Calculated properties

| formula | space group | method | calculated E_g [eV] |
|---|---|---|---|
| niobium molybdenum nitride (NbMoN2) | P-6m2, #187 | PW91 | 0.00 |